DFT results

## a-InGaZnO4 at a low density of 5.53 g/cm³, In atom (bonded to 4 O and 1 H; to 5 O without the defect; 1.92 Å from the defect) at an O vacancy holding one H (charge -1; as H on metal; the missing O was bonded to 3 In and 1 Ga; nearest metals Zn at 1.4 Å, In at 1.8 Å, In at 2.3 Å, Ga at 3.0 Å and Ga at 3.5 Å)
LAK on r2SCAN geometries results
remark: such values missed their lab check, which had only other elements; a learned potential made the glass; metals trap two of the electrons, and in HSE06 such forms are almost never as stable as charge +1; includes a lasting rearrangement of the glass; the sign means little, as η is near 1
quadrupole coupling C_Q of ¹¹⁵In: 233 MHz